DFT results

Compound  System  Functional  Remark  Result
adsorbed CH2CCHC(CH2)O on Al/Ru-terminated RuAl(110)  -  rev-vdW-DF2  -  shortest C–Ru bond length between adsorbate and surface 2.10 Å; shortest C–Al bond length between adsorbate and surface 2.23 Å; shortest O–Al bond length between adsorbate and surface 1.85 Å; shortest O–Ru bond length between adsorbate and surface 2.24 Å; longest carbon-carbon bond length in the adsorbate 1.46 Å; intra-adsorbate C–O bond length 1.38 Å
InMe3 adsorbed on bare RuO2(110)  coverage 0.85 per nm², intact  rev-vdW-DF2  at best metastable, as a reacted form is lower in r2SCAN+rVV10  shortest bond from adsorbate C to surface Ru 2.56 Å